Simulation summary

According to Stillinger-Weber (force field), Cd$_{2}$HgS$_{3}$ (cadmium mercury sulfide) in P3m1, trigonal ((0001)-plane biaxial strain: +2%, cell clamped out of plane) has a lowest ω$_{opt}$(Γ) (< 0 if imaginary) of 59.80 cm⁻¹.
According to PET-OMat-S (machine-learned potential), FeNi$_{2}$ intermetallic in I4/mmm, tetragonal has a lowest ω$_{opt}$(Γ) (< 0 if imaginary) of 174.5 cm⁻¹.